First-principles data

| crystal | symmetry | method | result |
|---|---|---|---|
| Ba₂NiCoN₂ | Pmmm | r2SCAN | ΔEf -0.48 eV per atom |
| SrSF | Cmce | r2SCAN | CBM effective mass 0.72 m0 |
| ScPd₂Al | P6₃/mmc | r2SCAN | mean Bader charge on scandium atoms 1.67 e; mean Bader charge on palladium atoms -1.63 e; mean Bader charge on aluminum atoms 1.59 e |
| CsRb₂AgF₆ | P2₁/c | r2SCAN | electron occupation of the 5p subshell per cesium atom 5.9; normalized first moment of the occupied Cs 5p projected density of states about the VBM -5.85 eV; electron occupation of the 4p subshell per rubidium atom 6.0; normalized first moment of the occupied Rb 4p projected density of states about the VBM -8.21 eV; electron occupation of the 4d subshell per silver atom 8.9; normalized first moment of the occupied Ag 4d projected density of states about the VBM -3.42 eV |